Simulation summary

low-density non-crystalline InGaZnO$_4$ (mass density 5.24 g/cm³), Zn atom (bonded to 3 O; 2.89 Å from the defect) at interstitial H (charge +1; as a hydroxyl; nearest metals Zn at 2.6 Å, In at 2.6 Å, In at 2.7 Å, Zn at 2.9 Å and Zn at 3.1 Å) by LAK on r2SCAN geometries (remark: such values missed their lab check; a learned potential made the glass) => ⁶⁷Zn quadrupole coupling C_Q (eQV_zz/h) 51.2 MHz
indium zinc oxide (amorphous, 1 In per 3 Zn), Zn atom (bonded to 4 O at 1.95 to 2.04 Å) (the higher in coupling of 2 such), defect-free quenched configuration #1 by HSE06 on r2SCAN geometries (remark: such values missed their lab check; a learned potential made the glass) => ⁶⁷Zn quadrupole coupling C_Q (eQV_zz/h) 45.8 MHz
amorphous In-Ga-Zn oxide (In:Ga:Zn = 1:2:1), Zn atom (bonded to 4 O at 1.98 to 2.03 Å), defect-free, quenched sample 3 by HSE06 on r2SCAN geometries (remark: such values missed their lab check; a learned potential made the glass) => ⁶⁷Zn quadrupole coupling C_Q (eQV_zz/h) 26.3 MHz
amorphous In-Ga-Zn oxide (In:Ga:Zn = 1:1:4), Zn atom (bonded to 4 O; 2.40 Å from the defect) at interstitial H (charge +1; as a hydroxyl; nearest metals Zn at 2.3 Å, Zn at 2.4 Å, Zn at 2.4 Å, In at 2.5 Å and Zn at 2.6 Å) by r2SCAN meta-GGA (remark: such values missed their lab check; a learned potential made the glass; includes a lasting rearrangement of the glass) => ⁶⁷Zn quadrupole coupling C_Q (eQV_zz/h) 21.1 MHz, electric-field-gradient (EFG) asymmetry η 0.41